compound, case, method, remark, result
"Si(100)-(2×1), with one NH2 and one H on each dimer, and every NH2 on the same side of the row", "reaction N-H* + MoOCl4 → N-MoOCl3* + HCl, 1.18 nm² cell, gas at 10 Pa", transition-state theory on rev-vdW-DF2//r2SCAN+rVV10, this method missed its lab check on sticking probabilities; an electron probably moves on adsorption; the path was followed in a higher electronic state, kB T² d ln k/dT for the reaction from the adsorbed state at 250 °C 0.52 eV; base-10 logarithm of the unimolecular rate constant from the adsorbed state in s⁻¹ at 250 °C 6.3
amorphous SiO2 with 4.1 OH/nm², "reaction O-H* + Mo(MeCp)(CO)2(NO) → O-Mo(CO)2(NO)* + MeCpH (Mo(MeCp)(CO)2(NO) = dicarbonyl(methylcyclopentadienyl)(nitrosyl)molybdenum) at a full inhibitor layer of (dimethylamino)trimethylsilane (bound by SiMe3(NMe2) + H* → SiC3H9* + C2H7N; 2.8 per nm²), less one molecule per cell,, 1.45 nm² cell, gas at 10 Pa", transition-state theory on r2SCAN+rVV10, "not checked against measurements; from a constrained structure, not a true saddle; one patch of a glass that a learned potential made; the slab has a lower form; with estimated vibrations", kB T² d ln k/dT for the reaction from the adsorbed state at 250 °C 1.17 eV; log10(ν / s⁻¹) of the reaction out of the adsorbed state at 250 °C 12.8; base-10 logarithm of the unimolecular rate constant from the adsorbed state in s⁻¹ at 250 °C 1.5; log10 of the reactive sticking probability at 250 °C -10.6
"Cu2O(100) with 5.6 bridging OH per nm² (a model of copper's native oxide), carrying the product of O-H* + CoCp2 → O-Co(C5H5)* + CpH", "reaction Co(C5H5)* + H2 → CoH* + CpH, 1.43 nm² cell, gas at 10 Pa", transition-state theory on rev-vdW-DF2//r2SCAN+rVV10, not checked against measurements; a bond of the adsorbed molecule is much longer than in the gas; a spin crossing wasn't calculated; the precursor's own reaction is doubtful, kB T² d ln k/dT for the reaction from the adsorbed state at 250 °C 0.55 eV; base-10 logarithm of the unimolecular rate constant from the adsorbed state in s⁻¹ at 250 °C 7.4
bare Ru(0001) slab, "reaction C11H19O2* + H2O → Hthd + OH* at a full inhibitor layer of 2,2,6,6-tetramethyl-3,5-heptanedione (enol) (bound by Hthd → C11H19O2* + ½ H2; 1.9 per nm²), 1.57 nm² cell, gas at 10 Pa", transition-state theory on rev-vdW-DF2//r2SCAN+rVV10, r2SCAN+rVV10 missed its lab check on layers' densities and losses; the reference surface relaxed to a lower form, "kB T² d ln k/dT for the reaction from the adsorbed state at 250 °C 0.51 eV; base-10 logarithm of the unimolecular rate constant from the adsorbed state in s⁻¹ at 250 °C 8.5; log10 of the backward rate constant (s⁻¹) at 250 °C 12.3; Ea,des of the gaseous product at 250 °C (Arrhenius) 1.07 eV; common logarithm of k_des in s⁻¹ for the volatile product at 250 °C 10.9; log10 of the reactive sticking probability at 250 °C -0.1"
"TiN (100), bare", "reaction C8H10N* + H2 → PhNMe2 + H* at a full inhibitor layer of N,N-dimethylaniline (bound by PhNMe2 → C8H10N* + ½ H2; 2.2 per nm²), 1.78 nm² cell, gas at 10 Pa", transition-state theory on r2SCAN+rVV10, this method missed its lab check on layers' densities and losses, "kB T² d ln k/dT for the reaction from the adsorbed state at 250 °C 0.64 eV; log10(ν / s⁻¹) of the reaction out of the adsorbed state at 250 °C 9.9; base-10 logarithm of the unimolecular rate constant from the adsorbed state in s⁻¹ at 250 °C 3.8; log10 of the backward rate constant (s⁻¹) at 250 °C 5.2; Ea,des of the gaseous product at 250 °C (Arrhenius) 1.44 eV; log10 of the attempt frequency for desorption of the volatile product in s⁻¹ at 250 °C 19.2"
bare W(110), "reaction MoO2(acac)2 → MoO(acac)2* + O* (MoO2(acac)2 = bis(acetylacetonato)dioxomolybdenum) at a full inhibitor layer of acetylacetone (enol) (bound by Hacac → C5H7O2* + ½ H2; 2.7 per nm²), 1.48 nm² cell, gas at 10 Pa", transition-state theory on rev-vdW-DF2//r2SCAN+rVV10, "not checked against measurements; from a constrained structure, not a true saddle; other bonds change too; the inhibitors move aside, over an unknown barrier; the top may be a constrained point on the way into the layer; with estimated vibrations", "kB T² d ln k/dT for the reaction from the adsorbed state at 250 °C 0.99 eV; base-10 logarithm of the unimolecular rate constant from the adsorbed state in s⁻¹ at 250 °C 2.5; log10 of the backward rate constant (s⁻¹) at 250 °C 5.1; log10 of the site-normalised forward rate (s⁻¹) at 250 °C, reverse step neglected -5.9"
"bare CoSi2(111), ending in a Si-Co-Si trilayer", "reaction HfCl4 → HfCl3* + Cl* at a full inhibitor layer of butanethiol (bound by BuSH → C4H9S* + H*; 3.6 per nm²), less one molecule per cell,, 1.10 nm² cell, gas at 10 Pa", transition-state theory on r2SCAN+rVV10, "not checked against measurements; from a constrained structure, not a true saddle; the top may be a constrained point on the way into the layer; with estimated vibrations", "kB T² d ln k/dT for the reaction from the adsorbed state at 250 °C 0.19 eV; log10(ν / s⁻¹) of the reaction out of the adsorbed state at 250 °C 13.0; base-10 logarithm of the unimolecular rate constant from the adsorbed state in s⁻¹ at 250 °C 11.2; log10 of the backward rate constant (s⁻¹) at 250 °C 8.5; log10 of the site-normalised forward rate (s⁻¹) at 250 °C, reverse step neglected 3.8"
bare Pt(111) slab, "reaction Hf(OiPr)4 → C12H27HfO4* + H* (by C-H scission; Hf(OiPr)4 = tetraisopropoxohafnium), 1.67 nm² cell, gas at 10 Pa", transition-state theory on r2SCAN+rVV10, this method missed its lab check on sticking probabilities; its electronic state is in doubt, kB T² d ln k/dT for the reaction from the adsorbed state at 250 °C 0.32 eV; log10(ν / s⁻¹) of the reaction out of the adsorbed state at 250 °C 14.0; base-10 logarithm of the unimolecular rate constant from the adsorbed state in s⁻¹ at 250 °C 10.9; log10 of the backward rate constant (s⁻¹) at 250 °C 6.2; log10 of the reactive sticking probability at 250 °C 0.0